Simulation summary

Compound  System  Method  Remark  Energy to release H to an interstitial site 6.9 Å into amorphous InGaZn₄O₇, Fermi level at the VBM of amorphous InGaZn₄O₇ [eV]
nitrogen substituting for oxygen together with added hydrogen near the amorphous Al₂O₃/amorphous InGaZn₄O₇ interface  depth in a-InGaZn₄O₇ = 6.4 Å, relative to interface 1  r²SCAN  one site in one model; a nearby site is lower; a lower state of another sort isn't counted; includes a wider rearrangement of the stack; an unsure charge correction; not checked against measurements  -0.44